Calculated properties

1. tetragonal BaSr2Fe2O6 in I4/mmm: PET-OMat-S (machine-learned potential) (remark: not the ground state; without LO-TO splitting) ω_max(Γ) 638 1/cm
2. MgYRh4Sb2 in R-3m: MACE-MPA-0 (machine-learned potential) (remark: without LO-TO splitting) ω_max(Γ) 357 1/cm
3. Pb2HgS2I2 in C2/m: PET-MAD-S 1.6+D3(BJ) (machine-learned potential) (remark: without LO-TO splitting) ω_max(Γ) 366 1/cm
4. YBO2Se in Cmc21: SevenNet-0 (machine-learned potential) (remark: without LO-TO splitting) ω_max(Γ) 1449 1/cm